First-principles data

crystal & space group & case & method & remark & result \\
\hline
Cu & Fm$\bar{3}$m & ordered alloy with Sb substituting for 1 of 16 Cu atoms, charge-neutral Cu$_{15}$Sb supercell (Im-3m) under uniaxial tensile stress along [110] & RPBE & not checked against measurements; earlier instabilities weren't tested & ideal tensile strength σ$_{ideal}$ at the first Cauchy stress maximum 3.44 GPa; engineering tensile strain at peak stress 7.5 %; relative change in theoretical tensile strength σ$_{th}$ vs. the pure host -22.4 % \\
α-cristobalite SiO$_2$(101) with a single-silanol density of 4.9 nm⁻² & - & band of the O-H stretch of OH bonded to Si (2 modes per cell) at the reacting site after the step O-SiMe3* + WF6 → O-WF5* + SiMe3F (earlier: SiMe3(NMe2) binds at O-H and loses NMe2 as HNMe2), cell covering 1.6 square nanometres & GGA-PBEsol & such values missed their lab check in r2SCAN+rVV10; the product may have lower forms & ω$_{harm}$ (intensity-weighted mean) 3706 cm-1 \\
Si2CN4 & Aea2 & La on C's site & r²SCAN with HSE06 band edges + a polaron self-interaction correction & this method missed its lab check on levels & ZPL energy for electron capture by the 0 charge state 3.08 eV; reorganisation energy λ for electron capture by a centre of charge 0 1.02 eV; average phonon energy ⟨ħω⟩ for electron trapping at a defect of charge 0 91 meV; lower bound to the Huang-Rhys S factor for electron capture at a centre in charge state 0 11.2; classical barrier for nonradiative electron capture in the 0 charge state 1.03 eV; emission bandwidth at 300 K for electron capture by a center of charge 0 0.74 eV \\
reaction Mo(N(CH3)2)2* → Mo(CH3NCH2)(N(CH3)2)* + H* on Si-terminated Mo5Si3(110) & - & - & r²SCAN+rVV10//rev-vdW-DF2 & the same calculation in rev-vdW-DF2 missed its lab check & activation energy from the adsorbed reactant 0.65 eV \\
ordered AlSb$_{0.75}$As$_{0.25}$ & P$\bar{4}$3m & nitrogen-on-antimony substitution ($\mathrm{N_{Sb}}$), ordered phase of the alloy & HSE & - & minimum N–Al interatomic distance in charge state 0 2.03 angstrom; off-center distance of the N dopant, charge state 0 0.01 angstrom \\
Ta & Im$\bar{3}$m & random distribution of Sn on the Ta sublattice, concentration of 3.0 per 100 host sites & GGA-PBEsol & - & root-mean-square displacement of atoms from their ideal lattice positions 0.05 angstrom; peak principal strain w.r.t. the perfect crystal of equal volume, any cell, error up to 2 percentage points 0.2 % \\
oxidation of the Si–Ge bond in the SiGe cluster model SiH$_2$(GeH$_3$)-GeH$_3$ by HO$_2$⁻ in water & - & 2 additional explicit water molecules, 1 M etchant, stepwise oxidation & ωB97M-V/C-PCM//B3LYP-D4 & this method missed its lab check; the change with temperature is unreliable; ωB97M-V's barriers for Ge and SiGe are far above those from measured etch rates & log10(k$_{Eyring}$/s⁻¹) per bond at 80 °C with 1 mol/L etchant 5.4 \\
polar orthorhombic Hf$_{0.75}$Zr$_{0.25}$O$_2$ (space group 29) with a cation-site Ge fraction of 3.12% & - & 0 GPa, Hf$_{23}$Zr$_8$GeO$_{64}$ quasirandom supercell, single configuration & HSE & not checked against measurements & direction-averaged optical permittivity 4.47 \\
BAs (F-43m) with S on 6.25% of the As sites (2.3×10²¹ cm⁻³) & - & periodic array of neutral dopants, at the undoped r2SCAN lattice, no spin-orbit coupling & LAK on r²SCAN geometries & not checked against measurements & E$_F$ relative to the CB edge (undoped host, equal number of excess electrons, jellium countercharge) 0.437 eV \\
the gas-phase dissociation SiMe2(OtBu) → SiMe(OtBu) + CH3 & - & - & CCSD(T)//ωB97X-D3(BJ) & not checked against measurements & energy required to break the bond at T = 0 K 2.17 eV \\
substrate-free cubic CeO$_2$ film (Fm-3m fluorite phase, (100) orientation, 4 cation layers) & - & bare surfaces & one-shot HSE06 on r²SCAN+rVV10 orbitals and geometries & not checked against measurements; one-shot gaps come out too wide in this compound; the k-mesh can miss a band edge & E$_{ea}$ relative to the bulk conduction-band edge (mean of both sides) 3.63 eV \\
the reaction NiCp2* → Ni(Cp)* + (Cp)* on Ni/Si-terminated NiSi(111) precovered with 2.6 H per nm² & - & 1.54 nm² cell & harmonic transition-state theory on optB88-vdW//rev-vdW-DF2 & the same calculation in rev-vdW-DF2 missed its lab check on clean surfaces' barriers; DFT didn't follow the whole path; may be too fast, as any rise to the separated fragments isn't counted & log10 of the forward rate constant in s⁻¹ at 200 °C -1.6; log10 of the forward rate constant in s⁻¹ at 300 °C 1.1; log10 of the forward rate constant in s⁻¹ at 400 °C 3.0 \\